Simulation summary

r2SCAN gives a Ga atom (with a share of the trapped electrons; neighbours O at 1.89, 1.90 and 1.93 Å; nearest metal In at 2.60 Å; 2.55 Å from the defect) at interstitial H (charge -1; as a hydroxyl; nearest metals Ga at 2.5 Å, In at 2.5 Å, Ga at 2.6 Å, Ga at 3.0 Å and Ga at 3.0 Å) in amorphous phase of In-Ga-Zn-O with 2:3:1 cation stoichiometry (remark: not checked against measurements; a learned potential made the glass; it may ionize in a larger cell; metals trap two of the electrons, and in HSE06 such forms are almost never as stable as charge +1; without the cell's charged background, about 0.2 eV higher per unit of positive charge; with the core hole its sign may differ) a Ga 1s binding energy shift in the initial-state approximation, relative to the Ga mean in the pristine film of -0.06 eV and an initial-state gallium 1s core-electron binding energy minus that of the same atom without the defect of -0.04 eV. r2SCAN predicts that a Ga atom (bonded to 4 O; 2.46 Å from the defect) at interstitial H (charge +1; as a hydroxyl; nearest metals Ga at 2.5 Å, Ga at 2.5 Å, Zn at 2.6 Å, Zn at 2.9 Å and Ga at 3.1 Å) in amorphous gallium zinc oxide with an atomic Ga:Zn ratio of 5:1 (remark: not checked against measurements; a learned potential made the glass; without the cell's charged background, about 0.2 eV higher per unit of positive charge; with the core hole its sign may differ) has a Ga 1s binding energy shift in the initial-state approximation, relative to the Ga mean in the pristine film of 0.49 eV and an initial-state gallium 1s core-electron binding energy minus that of the same atom without the defect of 0.48 eV. r2SCAN gives a Ga atom (bonded to 5 O; 3.97 Å from the defect) at an O vacancy holding two H (charge 0; as two H on metals; the missing O was bonded to 1 In and 2 Ga; nearest metals Ga at 2.1 Å, Ga at 2.4 Å, In at 2.5 Å, Ga at 2.9 Å and Ga at 3.3 Å) in amorphous phase of In-Ga-Zn-O with 1:4:1 cation stoichiometry (remark: not checked against measurements; a learned potential made the glass; with the core hole its sign may differ) a Ga 1s binding energy shift in the initial-state approximation, relative to the Ga mean in the pristine film of -0.16 eV and an initial-state gallium 1s core-electron binding energy minus that of the same atom without the defect of -0.01 eV. r2SCAN gives a Ga atom (bonded to 4 O; 2.55 Å from the defect) at interstitial H (charge -1; as H on metal; nearest metals Zn at 1.6 Å, In at 1.8 Å, Ga at 2.5 Å, Zn at 3.0 Å and In at 3.2 Å) in non-crystalline InGaZnO4 formed by cooling at 270 kelvin per picosecond (remark: not checked against measurements; a learned potential made the glass; usually not the lowest form at this charge; without the cell's charged background, about 0.2 eV higher per unit of positive charge; with the core hole its sign may differ) a Ga 1s binding energy shift in the initial-state approximation, relative to the Ga mean in the pristine film of 0.16 eV and an initial-state gallium 1s core-electron binding energy minus that of the same atom without the defect of -0.12 eV.